Simulation summary

* AlInPt (#216), +2.4% isotropic strain within the (001) plane: DFT-PBEsol volume 19.8 Å³/atom
* TiSnSe4, sheet, +3.2% biaxial strain in its plane: DFT-PBE (remark: doubtful) density of states within about 0.2 eV of the Fermi level 0.233 states/eV per atom
* Al2PdGe2 (#164): DFT-PBEsol calculated band gap 0.00 eV
* TaZrF6 (#225): DFT (r2SCAN) energy of formation -3.08 eV/atom
* SnZrS2Se2, two-dimensional (2D) nanosheet: DFT (r2SCAN) calculated band gap 0.18 eV
* SnSi2CGe2 (#119), +0.8% isotropic strain within the (001) plane: rev-vdW-DF2 calculated band gap 0.00 eV
* Ga2Al2P3As (Amm2): HSE06@PBE calculated band gap 2.00 eV
* TiW (Pm-3m), +1% biaxial strain in the (001) plane: DFT (r2SCAN) calculated band gap 0.00 eV
* InGa5N6 (#156), -0.5% isotropic strain within the (0001) plane: PET-MAD-S 1.6 (machine-learned potential) energy relative to the unstrained cell 0.706 meV/atom, mean in-plane stress, positive in tension -1.927 GPa
* delta-tantalum nitride (#225): DFT-PBEsol mean Fermi velocity 10.48 10⁵ m/s
* ScMgRbN2 (#115): B3LYP calculated smallest direct gap 3.594 eV
* NiPtV (#47), -1.5% isotropic strain within the (001) plane: WC density of states within about 0.2 eV of the Fermi level 0.765 states/eV per atom
* AlCuRh (#156): DFT-PBEsol energy of formation -0.27 eV/atom
* HfSe2 (hafnium diselenide), two-dimensional (2D) nanosheet: r2SCAN+rVV10 ionization energy 5.79 eV
* ScGaN2 (P3m1), on the lattice of InGaN2: DFT-PBEsol (remark: doubtful) hole mass (harmonic mean over directions) 0.871 m_e
* Cr2YKO6 (#187): MACE-MPA-0 (machine-learned potential) lowest optical phonon at the zone centre (negative if imaginary) -246.0 cm⁻¹